First-principles data

[ωB97X-D3(BJ)] intermediate local minimum on the potential energy surface of the gas-phase protolysis Mo(NH2)3Cl2 + NH3 → Mo(NH2)4Cl + HCl, doublet, whose only reacting bonds are the old H-N and the new Mo-N, off the path: distance between the Mo and Cl atoms whose bond is broken in the reaction = 3.70 angstrom, MBO(Mo–Cl) for the bond broken during the reaction = 0.09, distance between the H and N atoms whose bond is broken in the reaction = 1.04 angstrom, MBO(H–N) for the bond broken during the reaction = 0.88, molybdenum–nitrogen distance for the bond that the reaction forms = 2.27 angstrom, MBO of the Mo–N bond that forms in the reaction = 0.50
[ωB97X-D3(BJ)] the gas-phase ligand exchange Mo((CH3)3CN)2Cl2 + Si2H6 → MoH((CH3)3CN)2Cl + SiH3SiH2Cl: d(Mo-Cl) for the reacting bond of reactant 1 = 2.29 angstrom, Mayer bond index for the Mo-Cl bond that reacts in the first reactant = 0.93, net charge on the Mo atom in reactant 1 by Hirshfeld partitioning = 0.70 e, length of the silicon–hydrogen bond that reacts in the second reactant = 1.49 angstrom, MBO of the reacting Si–H bond in reactant 2 = 0.95, Si Hirshfeld charge (reaction site, second reactant) = 0.2 e
[ωB97X-D3(BJ)] transition state for conversion of MoO2Cl2 and HBr into MoO2BrCl and HCl by homogeneous vapor-phase protonolysis, singlet path: interatomic distance R(Mo-Cl) of the cleaving bond = 2.49 angstrom, Mayer bond order of the scissile molybdenum–chlorine bond = 0.64, interatomic distance R(H-Br) of the cleaving bond = 1.62 angstrom, Mayer bond order of the scissile hydrogen–bromine bond = 0.55, Mo-Br distance (forming bond) = 2.68 angstrom, Mo–Br Mayer bond order (forming bond) = 0.59